First-principles data

RbNaMgO2 [C2/c], +3% biaxial strain in the (001) plane, other dimensions held by PBEsol -> computed band gap 2.41 eV